PBEsol run on Li4MgHg2Ge (R3m), (11-20) surface plane, 6.8-Å-thick slab finished: surface energy = 0.7 J/m²
PBE run on ordered Sc0.5Al0.5N (R-3m), (10-10) surface plane, 4.3-Å-thick slab (remark: doubtful: it includes the strain energy of another functional's geometry) finished: surface energy = 2.9 J/m²
PET-MAD-S 1.6 (machine-learned potential) run on alpha-silver gallate (R-3m), (11-20) surface plane, 9.0-Å-thick slab finished: surface energy = 1.1 J/m²
SevenNet-l3i5+D3(BJ) (machine-learned potential) run on Zn4SSe3 (R3m), (11-20) surface, 3.9 Å film finished: surface energy = 0.5 J/m²
PBE run on titanium monosilicide (Cmmm), (100) surface plane, 7.3-Å-thick slab (remark: doubtful: it includes the strain energy of another functional's geometry) finished: surface energy = 1.5 J/m²
r²SCAN run on In (I4/mmm), (001) surface, 6.8 Å film (remark: doubtful: the k-mesh, or the interpolation on it, may be too coarse) finished: surface energy = 0.4 J/m² [experimental value: In (I4/mmm): mean surface energy = 0.6 J/m²]
PET-MAD-S 1.6 (machine-learned potential) run on molybdenum monophosphide (P63/mmc), (10-10) surface plane, 8.3-Å-thick slab finished: surface energy = 1.7 J/m²
PBEsol run on V2MoRu (Fm-3m), (110) surface plane, 8.5-Å-thick slab finished: surface energy = 3.1 J/m²
PBEsol run on fluorite-type Al2Cu (Fm-3m), (110) surface plane, 4.0-Å-thick slab finished: surface energy = 1.4 J/m²
MACE-MPA-0 (machine-learned potential) run on CaTiO2Te (P3m1), (11-20) surface plane, 3.7-Å-thick slab finished: surface energy = 0.2 J/m²
PBEsol run on cobalt monoselenide (P63/mmc), (10-10) surface plane, 12.3-Å-thick slab finished: surface energy = 0.7 J/m²
LDA+U run on dicopper oxide (Pn-3m), (111) surface plane, 9.8-Å-thick slab (remark: doubtful: it includes the strain energy of another functional's geometry) finished: surface energy = 1.2 J/m²
MACE-MPA-0 (machine-learned potential) run on ordered NiGe0.5Si0.5 (Pmc21), (010) surface plane, 16.9-Å-thick slab finished: surface energy = 1.9 J/m²
PBEsol run on CsVBr3 (P63/mmc), (11-20) surface plane, 14.9-Å-thick slab (remark: not the ground state) finished: surface energy = 0.1 J/m²
PET-OMAD-S (machine-learned potential) run on zabuyelite (dilithium carbonate) (C2/c), (001) surface plane, 5.8-Å-thick slab finished: surface energy = 0.2 J/m²
PBE run on Pd (Fm-3m), (001) surface, 9.8 Å film finished: surface energy = 1.6 J/m² [experimental value: Pd (fcc, Fm-3m): mean surface energy = 2.1 J/m²]
PBE run on IrO2 (P42/mnm), (100) surface, 11.2 Å film (remark: doubtful: it includes the strain energy of another functional's geometry) finished: surface energy = 1.9 J/m²
PBE run on monoclinic Cr3Se4 (C2/m), (001) surface, 5.7 Å film finished: surface energy = 0.9 J/m²
LDA run on AgCu2Sn (P21/m), (100) surface plane, 10.0-Å-thick slab (remark: doubtful: it includes the strain energy of another functional's geometry) finished: surface energy = 1.0 J/m²
r²SCAN run on Cd2HgS2Te (P3m1), (11-20) surface, 8.6 Å film finished: surface energy = 0.2 J/m²
LDA run on MnNi2Al (Fm-3m), (110) surface, 8.1 Å film (remark: doubtful: it includes the strain energy of another functional's geometry) finished: surface energy = 2.4 J/m²
PET-OMat-S (machine-learned potential) run on HfZr2N3 (P-3m1), (10-10) surface plane, 11.1-Å-thick slab finished: surface energy = 2.3 J/m²
RPBE run on FePdSi2 (P21), (100) surface plane, 13.9-Å-thick slab (remark: doubtful: it includes the strain energy of another functional's geometry) finished: surface energy = 0.9 J/m²
LDA run on TiGa3 (Pm-3m), (111) surface, 6.8 Å film (remark: doubtful: it includes the strain energy of another functional's geometry) finished: surface energy = 1.0 J/m²